Relaxed structures from a DFT study of one H2 molecule in amorphous HfAl2O5

They can include metastable forms, forms that only their symmetry keeps from distorting, and reference structures, such as a clean host or a free molecule. Many lattices were held, and may come from another functional. Learned potentials proposed many of the starting structures, and made any amorphous part.

A cell of the film with one added H2 (28 Al, 2 H, 14 Hf and 70 O atoms), relaxed in r2SCAN+rVV10:
114
Lattice="10.9359 -0.1394 -0.2525 -0.1407 10.7246 0.3074 -0.2555 0.3071 10.7412" pbc="T T T"
Al 6.713 0.947 -0.024
O 10.371 3.651 0.23
O 5.22 9.019 0.214
O 7.551 10.201 0.169
O 8.75 7.691 0.302
O 2.893 8.621 0.28
O 5.917 6.625 0.361
O 10.09 10.076 0.381
O 8.128 1.767 0.643
Hf 8.266 3.826 0.591
Al 4.279 7.528 0.582
Hf 0.967 0.606 0.829
Hf 10.703 8.168 0.793
Al 3.912 10.092 0.848
O 5.232 0.731 0.88
Al 8.993 0.223 0.987
O 1.031 6.721 1.078
Al 3.4 3.308 1.44
O 2.151 4.623 1.43
O 1.924 2.2 1.568
O 4.926 4.64 1.811
O 7.615 5.418 1.774
O 10.498 1.157 1.878
Al 8.329 7.011 1.861
O 0.991 9.516 2.07
Hf 0.328 3.385 2.323
Al 5.938 6.224 2.256
O 4.402 7.226 2.344
O 9.221 3.449 2.389
Al 4.801 0.832 2.606
Al 1.908 6.003 2.624
O 9.887 7.19 2.605
O 7.005 7.805 2.641
O 3.469 10.215 2.673
O 4.206 2.468 2.832
O 8.536 10.29 2.885
O 0.468 5.192 3.319
Al 2.045 9.373 3.445
O 2.158 7.607 3.529
O 6.117 0.299 3.584
Al 5.048 3.915 3.653
O 3.198 5.253 3.774
Hf 10.254 0.506 3.938
O 6.623 3.053 3.911
Al 8.364 3.331 3.871
Al 10.153 5.952 3.878
O 5.852 5.688 4.077
O 0.312 2.596 4.23
Hf 7.437 9.21 4.212
Hf 4.005 7.213 4.402
O 8.613 1.693 4.548
O 8.73 4.975 4.456
O 1.164 10.377 4.582
Al 6.842 1.372 4.797
O 8.248 7.439 5.008
O 5.636 8.335 5.013
Al 7.341 5.946 5.1
O 9.318 9.558 5.063
O 4.318 3.535 5.337
Al 2.997 4.679 5.436
O -0.111 6.77 5.61
O 3.153 8.67 5.756
Al 0.885 2.637 5.923
Al 9.818 8.056 5.851
O 2.427 1.807 6.003
O 1.377 4.437 6.036
O -0.019 0.998 6.145
O 3.475 6.195 6.142
O 6.976 10.393 6.088
O 4.165 0.235 6.216
O 6.176 1.877 6.402
Al 4.241 2.035 6.364
H 7.683 3.54 6.379
H 8.426 3.526 6.355
Hf 1.853 10.454 6.559
Hf 5.184 9.389 6.712
O 7.076 5.717 6.82
Al 0.55 5.757 6.931
O 0.295 9.062 6.971
Al 2.982 7.563 7.309
O 10.064 5.131 7.597
O 9.279 7.594 7.556
Hf 7.435 0.779 7.677
Al 10.541 1.019 7.707
O 0.507 2.794 7.707
O 4.758 7.626 7.741
O 3.855 2.566 8.046
Al 5.832 6.271 7.98
O 8.99 2.08 8.057
Al 8.456 6.083 8.091
O 1.643 6.59 8.1
O 1.331 0.38 8.214
Al 10.21 8.94 8.167
O 2.751 9.16 8.161
O 9.22 10.375 8.229
O 6.279 9.793 8.469
O 5.05 4.981 8.829
Hf 10.095 3.569 8.945
O 7.113 7.072 8.907
O 6.186 1.77 9.064
Hf 2.111 2.416 9.11
Al 5.079 3.212 9.23
O 8.406 4.776 9.379
O 1.237 4.255 9.532
Al 1.887 9.728 9.579
O 0.298 8.778 9.83
O 0.157 1.865 9.888
Hf 6.696 8.675 10.142
Hf 1.554 6.058 10.217
O 2.508 0.608 10.354
O 3.603 3.363 10.443
O 3.43 6.353 10.454
O 6.105 3.837 10.689
Al 4.944 5.257 10.699

A cell of the film with one added H2 (28 Al, 2 H, 14 Hf and 70 O atoms), relaxed in r2SCAN+rVV10:
114
Lattice="10.9359 -0.1394 -0.2525 -0.1407 10.7246 0.3074 -0.2555 0.3071 10.7412" pbc="T T T"
Al 6.702 0.938 -0.018
O 10.369 3.621 0.227
O 5.207 9.016 0.2
O 7.532 10.188 0.201
O 8.741 7.681 0.302
O 2.883 8.609 0.289
O 5.912 6.621 0.361
O 10.066 10.064 0.386
Hf 8.269 3.823 0.587
Al 4.275 7.523 0.583
O 8.116 1.763 0.652
Hf 0.943 0.594 0.816
Hf 10.69 8.161 0.796
O 5.215 0.73 0.879
Al 3.901 10.084 0.852
Al 8.98 0.218 0.998
O 1.016 6.712 1.086
Al 3.394 3.31 1.435
O 1.919 2.197 1.501
O 2.141 4.619 1.455
O 4.92 4.64 1.817
O 7.608 5.409 1.777
O 10.493 1.152 1.874
Al 8.318 7.005 1.862
O 0.977 9.513 2.071
Hf 0.34 3.378 2.321
Al 5.932 6.222 2.259
O 4.4 7.231 2.347
O 9.234 3.456 2.387
Al 4.784 0.835 2.606
Al 1.893 6.001 2.639
O 9.873 7.188 2.612
O 7.003 7.801 2.651
O 3.458 10.211 2.677
O 4.178 2.469 2.835
O 8.535 10.292 2.898
O 0.453 5.187 3.334
Al 2.032 9.372 3.445
O 2.15 7.607 3.537
O 6.102 0.304 3.583
Al 5.024 3.923 3.652
Al 8.334 3.342 3.837
O 3.195 5.258 3.779
Hf 10.259 0.508 3.941
O 6.601 3.06 3.892
Al 10.13 5.948 3.883
O 5.834 5.697 4.087
O 0.382 2.557 4.199
Hf 7.436 9.211 4.219
O 8.682 4.983 4.442
Hf 4.006 7.221 4.402
O 8.594 1.704 4.52
O 1.155 10.367 4.592
Al 6.829 1.384 4.788
O 8.231 7.445 5.034
O 5.637 8.34 5.019
Al 7.321 5.95 5.113
O 9.317 9.562 5.072
O 4.309 3.537 5.34
Al 2.996 4.686 5.441
O -0.132 6.764 5.619
O 3.159 8.677 5.767
Al 0.884 2.645 5.925
H 9.588 2.984 5.926
H 9.808 3.697 5.917
Al 9.811 8.061 5.863
O 2.428 1.798 5.997
O 1.377 4.448 6.039
O 3.477 6.201 6.144
O 6.973 10.411 6.085
O 4.182 0.242 6.234
O -0.04 1.026 6.152
O 6.193 1.913 6.394
Al 4.238 2.042 6.369
Hf 1.866 10.452 6.564
Hf 5.196 9.394 6.722
O 7.111 5.658 6.834
Al 0.573 5.78 6.939
O 0.294 9.067 6.976
Al 3.005 7.564 7.318
O 10.107 5.174 7.647
O 9.271 7.615 7.567
Hf 7.443 0.809 7.66
Al 10.56 1.033 7.724
O 0.576 2.792 7.736
O 4.784 7.618 7.738
O 8.992 2.131 7.985
Al 5.853 6.253 7.977
O 3.856 2.56 8.056
Al 8.473 6.089 8.106
O 1.667 6.598 8.109
O 1.336 0.364 8.21
Al 10.207 8.962 8.172
O 2.771 9.156 8.172
O 9.223 10.404 8.245
O 6.299 9.805 8.468
O 5.048 4.98 8.826
Hf 10.107 3.574 8.946
O 7.119 7.067 8.905
O 6.198 1.77 9.067
Hf 2.124 2.415 9.138
Al 5.092 3.215 9.225
O 8.417 4.776 9.385
O 1.243 4.252 9.569
Al 1.889 9.719 9.581
O 0.293 8.779 9.835
O 0.125 1.837 9.864
Hf 6.69 8.675 10.137
Hf 1.546 6.065 10.219
O 2.498 0.594 10.356
O 3.622 3.385 10.446
O 3.422 6.345 10.465
O 6.111 3.841 10.684
Al 4.934 5.247 10.7

A cell of the film with one added H2 (28 Al, 2 H, 14 Hf and 70 O atoms), relaxed in r2SCAN+rVV10:
114
Lattice="10.9359 -0.1394 -0.2525 -0.1407 10.7246 0.3074 -0.2555 0.3071 10.7412" pbc="T T T"
Al 6.706 0.938 -0.03
O 10.363 3.67 0.215
O 5.224 9.023 0.211
O 7.539 10.191 0.196
O 8.752 7.686 0.307
O 2.901 8.639 0.28
O 5.926 6.63 0.367
O 10.064 10.064 0.414
O 8.121 1.766 0.638
Hf 8.255 3.821 0.585
Al 4.279 7.537 0.586
Hf 0.939 0.609 0.808
Hf 10.713 8.169 0.806
Al 3.911 10.099 0.848
O 5.226 0.74 0.877
Al 8.974 0.221 1.01
O 1.104 6.764 1.128
Al 3.395 3.298 1.436
O 2.147 4.618 1.441
O 1.909 2.199 1.546
O 4.922 4.645 1.815
O 7.618 5.416 1.783
O 10.488 1.16 1.878
Al 8.327 7.013 1.866
O 0.997 9.531 2.065
Hf 0.323 3.386 2.317
Al 5.938 6.229 2.262
O 9.218 3.451 2.382
O 4.405 7.236 2.351
Al 4.803 0.836 2.606
Al 1.916 6.015 2.646
O 9.885 7.175 2.615
O 7.011 7.807 2.656
O 3.476 10.218 2.677
O 4.198 2.469 2.831
O 8.524 10.311 2.917
O 0.467 5.189 3.319
Al 2.048 9.385 3.439
O 6.114 0.303 3.588
Al 5.052 3.917 3.647
O 2.163 7.623 3.557
O 3.2 5.268 3.78
Hf 10.254 0.503 3.944
O 6.627 3.052 3.891
Al 8.369 3.32 3.864
Al 10.147 5.935 3.894
O 5.857 5.685 4.08
O 0.311 2.593 4.219
Hf 7.437 9.199 4.232
Hf 4.008 7.224 4.414
O 8.74 4.931 4.51
O 8.617 1.708 4.582
O 1.162 10.375 4.583
Al 6.842 1.381 4.794
O 8.25 7.414 5.027
O 5.642 8.335 5.032
Al 7.343 5.914 5.11
O 9.319 9.545 5.072
O 4.323 3.542 5.33
Al 3.004 4.686 5.437
O -0.099 6.77 5.61
O 3.165 8.676 5.779
Al 0.897 2.638 5.907
Al 9.829 8.046 5.86
O 2.439 1.805 5.971
O 1.382 4.437 6.023
O -0.006 0.997 6.136
O 6.97 10.403 6.091
O 3.476 6.198 6.153
O 4.177 0.242 6.255
O 6.184 1.91 6.388
Al 4.245 2.045 6.36
Hf 1.865 10.454 6.559
Hf 5.182 9.385 6.734
O 7.075 5.651 6.822
Al 0.545 5.741 6.931
O 0.296 9.071 6.979
Al 2.976 7.553 7.332
O 10.025 5.086 7.528
O 9.303 7.58 7.573
Hf 7.43 0.807 7.65
Al 10.544 1.032 7.686
O 0.525 2.798 7.693
O 4.761 7.618 7.757
O 8.979 2.121 7.949
O 3.848 2.576 8.041
Al 5.834 6.256 7.977
Al 8.446 6.051 8.059
O 1.626 6.575 8.117
O 1.355 0.401 8.201
Al 10.205 8.965 8.168
O 2.749 9.153 8.173
O 9.217 10.4 8.23
O 6.294 9.801 8.472
O 5.042 4.982 8.835
Hf 10.077 3.561 8.908
O 7.122 7.062 8.89
O 6.184 1.773 9.061
Hf 2.107 2.414 9.103
Al 5.074 3.216 9.231
O 8.382 4.743 9.356
O 1.218 4.238 9.538
H 10.372 6.614 9.45
Al 1.892 9.745 9.582
O 0.291 8.849 9.844
O 0.11 1.845 9.855
H 10.132 6.126 9.98
Hf 6.7 8.673 10.138
Hf 1.555 6.025 10.264
O 2.497 0.621 10.358
O 3.596 3.367 10.442
O 3.435 6.363 10.458
O 6.094 3.84 10.694
Al 4.94 5.266 10.702

A cell of the film with one added H2 (28 Al, 2 H, 14 Hf and 70 O atoms), relaxed in r2SCAN+rVV10:
114
Lattice="10.9359 -0.1394 -0.2525 -0.1407 10.7246 0.3074 -0.2555 0.3071 10.7412" pbc="T T T"
Al 6.71 0.969 -0.033
O 10.361 3.619 0.23
O 2.916 8.625 0.248
O 7.537 10.215 0.178
O 8.748 7.686 0.308
O 5.247 9.004 0.265
O 5.928 6.614 0.368
O 10.056 10.069 0.405
Hf 8.267 3.83 0.599
Al 4.29 7.524 0.592
O 8.116 1.776 0.665
Hf 0.924 0.613 0.815
Hf 10.699 8.169 0.798
Al 3.905 10.098 0.836
O 5.219 0.744 0.857
Al 8.968 0.226 1.009
O 1.031 6.723 1.068
Al 3.391 3.301 1.438
O 2.147 4.623 1.438
O 1.905 2.203 1.548
O 4.93 4.635 1.82
O 7.622 5.415 1.8
O 10.479 1.159 1.894
Al 8.329 7.01 1.869
O 1.002 9.524 2.047
Hf 0.325 3.386 2.326
Al 5.943 6.22 2.267
O 9.223 3.461 2.398
O 4.408 7.222 2.351
Al 4.804 0.829 2.593
Al 1.898 6.006 2.629
O 9.884 7.181 2.618
O 7.007 7.807 2.646
O 3.481 10.206 2.668
O 4.2 2.462 2.826
O 8.524 10.3 2.907
O 0.458 5.194 3.321
Al 2.047 9.381 3.428
O 2.155 7.615 3.519
O 6.117 0.297 3.574
Al 5.058 3.907 3.644
O 3.188 5.268 3.774
Hf 10.253 0.501 3.948
O 6.63 3.043 3.893
Al 8.372 3.316 3.876
Al 10.138 5.936 3.899
O 5.861 5.677 4.085
O 0.313 2.592 4.227
Hf 7.438 9.194 4.217
Hf 4.001 7.217 4.399
O 8.744 4.92 4.534
O 8.617 1.701 4.588
O 1.156 10.368 4.573
Al 6.84 1.371 4.788
O 8.253 7.406 5.008
O 5.644 8.326 5.018
Al 7.345 5.908 5.124
O 9.313 9.544 5.067
O 4.322 3.536 5.323
Al 3.005 4.682 5.43
O -0.105 6.767 5.618
O 3.159 8.668 5.75
Al 0.902 2.637 5.914
Al 9.819 8.047 5.858
O 2.44 1.8 5.972
O 1.384 4.439 6.023
O -0.001 0.997 6.144
O 3.491 6.191 6.145
O 6.976 10.398 6.079
O 4.176 0.23 6.222
O 6.181 1.895 6.385
Al 4.243 2.038 6.351
Hf 1.857 10.445 6.552
Hf 5.201 9.388 6.707
O 7.093 5.66 6.842
Al 0.558 5.748 6.932
O 0.281 9.072 6.975
Al 2.987 7.55 7.307
O 10.071 5.148 7.608
O 9.267 7.608 7.563
Hf 7.449 0.814 7.651
Al 10.554 1.044 7.697
O 0.537 2.808 7.7
O 4.766 7.633 7.746
O 8.989 2.142 7.947
O 3.852 2.573 8.041
Al 5.839 6.268 7.98
Al 8.46 6.085 8.1
O 1.655 6.567 8.104
O 2.704 9.125 8.145
O 1.367 0.401 8.204
Al 10.194 8.961 8.167
O 9.227 10.413 8.238
O 6.319 9.795 8.463
H 4.26 0.496 8.822
O 5.041 4.993 8.834
Hf 10.085 3.576 8.931
O 7.113 7.074 8.904
O 6.232 1.817 9.051
Hf 2.106 2.416 9.124
Al 5.086 3.231 9.218
H 4.336 10.517 9.235
O 8.414 4.789 9.395
O 1.224 4.243 9.556
Al 1.876 9.732 9.57
O 0.111 1.847 9.85
O 0.281 8.811 9.835
Hf 6.706 8.68 10.148
Hf 1.561 6.049 10.219
O 2.447 0.616 10.399
O 3.605 3.366 10.441
O 3.434 6.349 10.47
O 6.106 3.843 10.689
Al 4.945 5.257 10.708

A cell of the film with one added H2 (28 Al, 2 H, 14 Hf and 70 O atoms), relaxed in r2SCAN+rVV10:
114
Lattice="10.6188 0.1594 -0.0036 0.1585 11.3097 0.2299 -0.0048 0.2298 10.8991" pbc="T T T"
O 4.13 7.574 0.536
Al 8.978 1.416 0.627
O 8.333 5.946 0.58
O 5.192 1.703 0.69
O 2.62 3.315 0.677
Al 2.275 7.636 0.84
O 6.862 8.39 0.776
H 7.372 4.115 0.913
O 1.625 5.999 0.901
O 0.824 8.771 0.893
O 4.93 4.944 0.992
Al 7.949 9.852 1.034
Al 4.326 3.202 1.141
O 1.746 0.102 1.153
H 7.37 3.568 1.432
Hf 5.106 9.119 1.509
Al 0.374 10.264 1.724
O 6.483 10.632 1.799
O 10.252 1.667 1.88
Al 6.172 1.01 2.031
O 7.793 1.643 2.006
O 10.574 4.483 2.129
O 9.291 9.896 2.242
Hf 8.79 5.403 2.336
Hf 1.322 2.82 2.356
O 2.519 7.514 2.622
O 4.973 3.374 2.823
Al 5.285 5.091 2.77
O 2.958 1.66 2.949
O 3.998 10.355 2.888
O 6.883 5.768 3.007
O 9.838 7.008 2.967
Hf 1.171 5.873 3.088
Al 2.522 11.265 3.134
O 2.326 4.288 3.214
O 5.144 8.283 3.446
O 1.057 10.197 3.368
Hf 9.143 1.898 3.644
Al 9.312 8.645 3.569
O 5.525 1.025 3.676
O 8.537 3.818 3.774
Al 4.247 2.268 3.979
O 0.564 2.105 4.125
O 4.636 5.966 4.14
Al 3.456 7.3 4.099
O 7.686 8.449 4.063
O 8.136 0.354 4.445
Al 4.589 9.722 4.417
Hf 6.509 7.048 4.591
O 1.997 6.582 4.805
Al 6.491 0.38 4.98
O 0.155 4.986 5.07
O 10.202 8.923 5.05
O 2.428 11.257 5.069
O 3.482 8.683 5.243
Al 0.986 9.956 5.167
Al 1.121 1.173 5.5
O 4.373 2.606 5.643
O 5.763 10.232 5.608
Hf 9.099 4.319 5.702
O 9.145 2.297 5.753
O 7.824 5.954 5.752
O 10.627 11.429 5.975
Al 1.327 5.849 6.245
Al 8.771 0.58 6.315
O 6.758 1.234 6.469
O 5.88 7.501 6.523
O 1.355 9.089 6.728
O 8.329 10.139 6.847
Al 2.988 8.493 6.926
O 1.632 1.901 6.986
O 7.345 3.893 7.075
Hf 9.923 8.744 7.09
Hf 5.574 2.725 7.185
O 2.118 4.467 7.219
O 10.575 6.732 7.228
O 2.802 6.811 7.215
Hf 6.495 9.338 7.391
O 10.04 3.947 7.622
O 5.053 4.777 7.626
Hf 6.819 5.934 7.628
Al 3.444 5.398 7.933
O 7.944 7.95 8.025
O 4.166 9.289 8.009
O 8.988 0.99 8.148
Al 1.076 3.364 8.146
Al 2.619 1.196 8.235
O 4.338 1.426 8.389
Hf 8.473 2.905 8.609
Al 10.129 5.833 8.744
O 10.394 9.872 8.724
O 8.373 5.51 8.871
O 6.58 10.476 9.003
O 6.56 2.358 9.062
O 1.634 2.174 9.421
O 2.31 11.078 9.368
O 0.799 4.683 9.472
O 6.068 6.765 9.512
Al 3.368 9.656 9.548
Al 9.232 10.977 9.607
O 3.437 5.518 9.712
O 10.079 7.318 9.727
Hf 5.73 0.67 9.847
O 2.15 8.41 9.912
Al 0.3 8.657 10.099
Hf 7.988 7.529 10.156
Al 1.316 0.732 10.412
O 9.107 2.952 10.405
O 7.81 0.406 10.648
Al 4.744 6.367 10.589
O 8.929 9.405 10.561
Al 2.009 4.976 10.676
O 4.482 10.434 10.739
O 10.413 11.643 10.923

A cell of the film with one added H2 (28 Al, 2 H, 14 Hf and 70 O atoms), relaxed in r2SCAN+rVV10:
114
Lattice="10.6188 0.1594 -0.0036 0.1585 11.3097 0.2299 -0.0048 0.2298 10.8991" pbc="T T T"
O 4.136 7.579 0.533
Al 8.959 1.44 0.618
O 8.172 5.783 0.585
O 5.182 1.71 0.69
O 2.624 3.317 0.673
Al 2.275 7.636 0.848
O 6.878 8.378 0.795
O 1.639 5.992 0.91
O 0.827 8.776 0.903
O 4.953 4.94 0.996
Al 7.954 9.858 1.023
O 1.756 0.123 1.139
Al 4.328 3.21 1.141
Hf 5.119 9.126 1.503
Al 0.371 10.291 1.703
O 6.491 10.652 1.792
O 10.232 1.619 1.881
Al 6.174 1.039 2.03
O 7.761 1.754 1.97
O 10.571 4.475 2.112
O 9.289 9.916 2.231
Hf 1.313 2.807 2.333
Hf 8.797 5.404 2.333
O 2.528 7.506 2.627
O 4.96 3.375 2.83
Al 5.294 5.087 2.775
O 2.947 1.662 2.95
O 9.844 7.023 2.909
O 4.002 10.348 2.897
O 6.893 5.742 3.028
Hf 1.178 5.866 3.093
Al 2.523 11.264 3.121
O 2.31 4.269 3.217
O 1.062 10.186 3.342
O 5.162 8.271 3.436
Al 9.32 8.652 3.54
Hf 9.108 1.92 3.619
O 5.512 1.028 3.672
O 8.538 3.846 3.775
Al 4.232 2.272 3.985
O 7.699 8.437 4.047
O 0.52 2.137 4.102
O 4.643 5.965 4.144
Al 3.464 7.299 4.104
O 8.109 0.376 4.422
Al 4.629 9.698 4.403
Hf 6.526 7.039 4.592
O 2.008 6.581 4.809
Al 6.472 0.393 4.984
O 10.21 8.915 5.025
O 2.358 11.301 5.04
O 0.148 5.024 5.074
Al 0.972 9.969 5.14
O 3.505 8.692 5.247
Al 1.032 1.205 5.486
O 5.767 10.232 5.618
O 9.151 2.3 5.748
O 4.382 2.577 5.658
Hf 9.105 4.327 5.705
O 7.847 5.967 5.764
O 10.587 11.415 5.965
Al 8.743 0.587 6.313
Al 1.335 5.862 6.257
O 6.763 1.239 6.473
O 5.899 7.499 6.52
H 3.367 11.443 6.647
O 1.368 9.107 6.702
O 8.323 10.135 6.838
Al 2.992 8.486 6.926
O 1.596 1.912 6.964
O 7.357 3.9 7.077
Hf 9.929 8.758 7.067
Hf 5.582 2.743 7.205
O 2.128 4.469 7.213
O 2.798 6.807 7.217
H 3.831 11.231 7.216
O 10.593 6.761 7.265
Hf 6.506 9.326 7.413
O 10.054 3.963 7.616
O 5.062 4.787 7.62
Hf 6.832 5.942 7.634
Al 3.449 5.398 7.937
O 4.187 9.215 8.044
O 9 0.982 8.144
Al 1.09 3.355 8.136
O 7.956 7.954 8.062
Al 2.639 1.168 8.168
O 4.337 1.536 8.472
Hf 8.497 2.906 8.606
O 10.397 9.834 8.724
Al 10.144 5.827 8.761
O 8.387 5.513 8.87
O 6.551 10.515 8.986
O 6.597 2.36 9.062
O 2.342 11.062 9.349
O 1.646 2.153 9.386
O 0.819 4.674 9.468
O 6.074 6.765 9.509
Al 3.373 9.626 9.567
Al 9.251 10.97 9.606
O 3.451 5.52 9.715
O 10.077 7.259 9.83
Hf 5.722 0.701 9.856
O 2.137 8.393 9.921
Al 0.282 8.633 10.121
Hf 7.996 7.465 10.196
Al 1.342 0.722 10.381
O 9.132 2.969 10.4
O 7.827 0.41 10.648
Al 4.76 6.365 10.595
O 8.928 9.389 10.557
Al 2.021 4.978 10.675
O 4.488 10.43 10.745
O 10.436 11.633 10.899

A cell of the film with one added H2 (28 Al, 2 H, 14 Hf and 70 O atoms), relaxed in r2SCAN+rVV10:
114
Lattice="10.6188 0.1594 -0.0036 0.1585 11.3097 0.2299 -0.0048 0.2298 10.8991" pbc="T T T"
O 4.126 7.599 0.536
Al 8.973 1.443 0.613
O 8.194 5.81 0.601
O 5.177 1.734 0.667
O 2.611 3.318 0.683
O 6.878 8.383 0.814
O 1.629 6.001 0.913
Al 2.275 7.642 0.853
O 0.827 8.776 0.91
Al 7.953 9.863 1.029
O 1.753 0.116 1.15
O 4.865 4.992 1.056
Al 4.317 3.228 1.152
Hf 5.112 9.127 1.515
Al 0.372 10.284 1.717
O 6.473 10.678 1.747
O 10.245 1.657 1.875
Al 6.178 1.065 2.005
O 7.776 1.758 1.963
O 10.566 4.487 2.139
O 9.286 9.922 2.241
Hf 1.32 2.823 2.354
Hf 8.79 5.421 2.36
O 2.525 7.51 2.634
O 4.98 3.367 2.833
Al 5.269 5.091 2.811
O 9.841 7.035 2.927
O 3.999 10.351 2.89
O 2.955 1.663 2.951
O 6.876 5.748 3.04
Hf 1.174 5.877 3.098
Al 2.525 11.268 3.129
O 2.321 4.288 3.221
O 1.06 10.204 3.36
O 5.148 8.282 3.451
Hf 9.129 1.926 3.623
Al 9.314 8.664 3.556
O 5.535 1.015 3.654
O 8.537 3.848 3.784
Al 4.254 2.249 3.979
O 0.552 2.11 4.12
Al 3.458 7.301 4.113
O 7.694 8.442 4.06
O 4.636 5.969 4.183
O 8.145 0.36 4.402
Al 4.59 9.722 4.421
Hf 6.512 7.05 4.608
O 1.998 6.587 4.816
Al 6.503 0.363 4.955
O 10.214 8.918 5.034
O 0.145 5.018 5.085
O 2.428 11.261 5.065
Al 0.993 9.956 5.157
O 3.486 8.686 5.252
Al 1.114 1.174 5.493
O 4.38 2.579 5.643
O 5.77 10.226 5.606
O 9.142 2.3 5.747
Hf 9.099 4.327 5.715
O 7.83 5.962 5.774
O 10.627 11.422 5.968
Al 8.772 0.574 6.293
Al 1.334 5.861 6.264
O 6.778 1.227 6.436
O 5.89 7.501 6.542
O 1.356 9.089 6.721
O 8.326 10.132 6.819
Al 2.989 8.495 6.933
O 1.633 1.899 6.98
O 7.355 3.89 7.092
Hf 9.923 8.748 7.074
Hf 5.585 2.703 7.181
O 2.126 4.47 7.221
O 2.815 6.81 7.226
O 10.593 6.752 7.271
Hf 6.503 9.335 7.405
O 10.051 3.946 7.622
O 5.062 4.756 7.642
Hf 6.822 5.933 7.649
Al 3.456 5.394 7.943
O 4.165 9.288 8.017
O 9.017 0.954 8.128
Al 1.088 3.363 8.148
O 7.953 7.961 8.062
Al 2.623 1.187 8.225
O 4.342 1.414 8.388
Hf 8.498 2.861 8.578
O 10.387 9.828 8.729
Al 10.14 5.833 8.772
O 8.387 5.536 8.871
O 6.596 2.259 9.005
O 6.595 10.46 9.021
O 1.649 2.17 9.415
O 2.307 11.07 9.358
O 0.816 4.679 9.474
O 6.066 6.773 9.528
Al 3.356 9.643 9.555
Al 9.243 10.96 9.61
O 3.449 5.518 9.724
O 10.077 7.266 9.833
Hf 5.725 0.646 9.86
O 2.134 8.399 9.919
Al 0.283 8.635 10.126
Hf 7.992 7.483 10.196
Al 1.325 0.73 10.405
O 9.154 2.944 10.363
H 6.545 3.885 10.46
O 7.835 0.41 10.645
Al 4.744 6.377 10.613
O 8.932 9.386 10.573
H 6.953 4.455 10.719
Al 2.017 4.984 10.684
O 4.472 10.426 10.74
O 10.429 11.631 10.914

A cell of the film with one added H2 (28 Al, 2 H, 14 Hf and 70 O atoms), relaxed in r2SCAN+rVV10:
114
Lattice="10.6188 0.1594 -0.0036 0.1585 11.3097 0.2299 -0.0048 0.2298 10.8991" pbc="T T T"
O 4.153 7.553 0.514
Al 8.968 1.436 0.592
O 5.196 1.69 0.644
O 2.632 3.306 0.647
O 8.202 5.785 0.551
Al 2.293 7.629 0.812
O 6.886 8.362 0.768
O 1.659 5.985 0.876
O 0.836 8.761 0.867
O 4.976 4.912 0.95
Al 7.961 9.841 0.998
O 1.758 0.086 1.108
Al 4.338 3.187 1.098
Hf 5.127 9.107 1.48
Al 0.38 10.265 1.679
O 10.253 1.643 1.843
O 6.499 10.636 1.762
Al 6.19 1.026 1.988
O 7.78 1.738 1.95
O 10.588 4.478 2.086
O 9.299 9.901 2.204
Hf 1.33 2.809 2.318
Hf 8.809 5.403 2.305
O 2.531 7.511 2.594
Al 5.301 5.067 2.731
O 4.933 3.356 2.792
O 2.949 1.636 2.912
O 9.858 7.018 2.887
O 4.01 10.339 2.855
O 6.897 5.742 2.977
Hf 1.19 5.865 3.058
Al 2.529 11.244 3.09
O 2.322 4.269 3.195
O 1.062 10.186 3.325
O 5.165 8.277 3.42
Al 9.33 8.645 3.519
O 5.539 1.023 3.634
Hf 9.145 1.911 3.598
O 8.57 3.842 3.747
Al 4.23 2.231 3.957
O 7.709 8.426 4.019
O 0.563 2.102 4.089
O 4.645 5.959 4.089
Al 3.473 7.295 4.066
O 8.147 0.357 4.383
Al 4.604 9.715 4.388
Hf 6.528 7.033 4.554
H 6.547 3.844 4.71
O 2.018 6.575 4.776
Al 6.505 0.366 4.934
H 5.898 4.085 4.993
O 10.219 8.906 5.002
O 2.43 11.242 5.03
O 0.168 5.006 5.051
Al 0.997 9.948 5.124
O 3.5 8.675 5.213
Al 1.128 1.164 5.459
O 4.301 2.479 5.647
O 5.779 10.224 5.577
O 9.15 2.297 5.714
Hf 9.128 4.323 5.692
O 7.857 5.956 5.732
O 10.632 11.417 5.936
Al 1.349 5.856 6.227
Al 8.782 0.574 6.27
O 6.783 1.238 6.412
O 5.905 7.49 6.487
O 1.365 9.08 6.687
O 8.335 10.13 6.793
Al 2.999 8.488 6.893
O 1.624 1.887 6.954
Hf 9.928 8.739 7.042
Hf 5.58 2.702 7.137
O 7.381 3.893 7.089
O 2.134 4.461 7.186
O 10.601 6.739 7.231
O 2.82 6.804 7.189
Hf 6.512 9.323 7.366
O 10.058 3.938 7.602
O 5.068 4.759 7.556
Hf 6.844 5.928 7.601
Al 3.466 5.387 7.898
O 7.966 7.95 8.018
O 4.18 9.277 7.977
O 9.002 0.961 8.109
Al 1.096 3.352 8.114
Al 2.632 1.181 8.187
O 4.35 1.412 8.355
Hf 8.487 2.874 8.572
Al 10.153 5.82 8.736
O 10.396 9.828 8.694
O 8.398 5.532 8.845
O 6.567 2.328 9.006
O 6.603 10.474 8.968
O 2.324 11.062 9.321
O 1.656 2.159 9.384
O 0.828 4.667 9.443
O 6.079 6.756 9.469
Al 3.378 9.64 9.515
Al 9.241 10.952 9.577
O 3.467 5.5 9.678
Hf 5.736 0.657 9.813
O 10.095 7.26 9.79
O 2.16 8.393 9.886
Al 0.3 8.629 10.083
Hf 8.007 7.458 10.156
Al 1.329 0.713 10.366
O 9.107 2.966 10.372
O 8.936 9.377 10.533
O 7.827 0.402 10.62
Al 2.036 4.967 10.645
Al 4.773 6.348 10.562
O 4.496 10.411 10.705
O 10.427 11.629 10.876
